[HSE06@PBE] PbSe [Fm-3m], on the lattice of BaSe: computed smallest direct gap = 1.197 eV; vs measured: unstrained PbSe (rocksalt, Fm-3m): smallest direct gap = 0.29 eV (300 K, direct)
[PBE0] B2AsSb [P-4m2], pressure: 4 GPa: computed smallest direct gap = 2.147 eV